DFT results

With HSE06, we obtain for CaLaAlGeN4 (space group I-4, no. 82) a mean atomic volume of 13.5 Å³/atom.